Calculated properties

rev-vdW-DF2 predicts that CH3CHCH2* → CH3CCH2* + H* on Al/Cu-terminated θ-CuAl2(101) has a transition-state C–H bond length for the bond being broken of 1.82 Å, an imaginary frequency of the transition state (magnitude, rigid slab) of 911 1/cm, a total net Bader charge of the adsorbed species in the TS geometry of -1.54 e and a ZPE correction to Ea,fwd of -0.17 eV.
rev-vdW-DF2 gives the reaction CH2CHCH2* → CH2CHCH* + H* on Al-terminated NiAl(100) a transition-state C–H bond length for the bond being broken of 1.57 Å, an imaginary frequency of the transition state (magnitude, rigid slab) of 1037 1/cm, a total net Bader charge of the adsorbed species in the TS geometry of -1.71 e and a ZPE correction to Ea,fwd of -0.19 eV.
rev-vdW-DF2 gives the reaction Ir(C2H4)2(acac)* + O* → Ir(CH3C(O)CC(CH3)O)(C2H4)2* + OH* on Ir(111) precovered with 7.4 O per nm² (1.61 nm² cell, acac: acetylacetonate) a transition-state C–H bond length for the bond being broken of 1.43 Å, a H-O separation at the saddle point for the nascent bond of 1.16 Å, an imaginary frequency of the transition state (magnitude, rigid slab) of 1077 1/cm, a total net Bader charge of the adsorbed species in the TS geometry of -0.34 e and a ZPE correction to Ea,fwd of -0.17 eV.
rev-vdW-DF2 gives the elementary step CH3CH2OH(ad) → CH2CH2OH(ad) + H(ad) on acac-modified Ru(0001) (ligand density 2.5 nm⁻²) (1.59 nm² cell, acac: acetylacetonate) a transition-state C–H bond length for the bond being broken of 1.59 Å, an imaginary frequency of the transition state (magnitude, rigid slab) of 889 1/cm, a total net Bader charge of the adsorbed species in the TS geometry of -0.03 e and a ZPE correction to Ea,fwd of -0.13 eV.
rev-vdW-DF2 gives the reaction Ti(CH3)Cl3* → Ti(CH2)Cl3* + H* on Si-terminated C54-TiSi2(111) precovered with 17.6 Ti per nm² (1.36 nm² cell) (remark: the program warned about an electronic state) a transition-state C–H bond length for the bond being broken of 1.42 Å, an imaginary frequency of the transition state (magnitude, rigid slab) of 917 1/cm, a total net Bader charge of the adsorbed species in the TS geometry of -2.38 e and a ZPE correction to Ea,fwd of -0.13 eV.
rev-vdW-DF2 gives the reaction CoCp(CO)2* → Co(cyclo[CCHCHCHCH])(CO)2* + H* on Co/Si-terminated CoSi(100) precovered with 14.1 Si per nm² (lateral cell area: 1.56 nm²) (remark: the barrier may be too high, as the path starts above the reactants' lowest state; the surface itself rearranges) a transition-state C–H bond length for the bond being broken of 1.46 Å, an imaginary frequency of the transition state (magnitude, rigid slab) of 856 1/cm, a total net Bader charge of the adsorbed species in the TS geometry of -0.81 e and a ZPE correction to Ea,fwd of -0.16 eV.
rev-vdW-DF2 predicts that the reaction Ru(C6H6)(chd)* → Ru(cyclo[CCHCHCHCHCH])(chd)* + H* on Al-terminated RuAl(100) precovered with 1.9 CH3CH(CH2)CH3 per nm² (1.61 nm² cell, chd: 1,3-cyclohexadiene) (remark: the barrier may be too low, as DFT didn't follow the whole path) has a transition-state C–H bond length for the bond being broken of 1.54 Å, an imaginary frequency of the transition state (magnitude, rigid slab) of 749 1/cm, a total net Bader charge of the adsorbed species in the TS geometry of -1.50 e and a ZPE correction to Ea,fwd of -0.11 eV.
rev-vdW-DF2 gives the reaction CH3OH* → CH2OH* + H* on Mo(110) precovered with 1.8 CH2CHCHCH2 per nm² (1.12 nm² cell) (remark: the layer has a lower arrangement that the search missed) a transition-state C–H bond length for the bond being broken of 1.46 Å, an imaginary frequency of the transition state (magnitude, rigid slab) of 1096 1/cm, a total net Bader charge of the adsorbed species in the TS geometry of -0.40 e and a ZPE correction to Ea,fwd of -0.18 eV.
rev-vdW-DF2 gives the reaction chd* → cyclo[CH2CHCHCHCHCH]* + H* on Rh(111) precovered with 1.9 acac per nm² (1.57 nm² cell, acac: acetylacetonate, chd: 1,3-cyclohexadiene) a transition-state C–H bond length for the bond being broken of 1.38 Å, an imaginary frequency of the transition state (magnitude, rigid slab) of 439 1/cm, a total net Bader charge of the adsorbed species in the TS geometry of 0.08 e and a ZPE correction to Ea,fwd of -0.11 eV.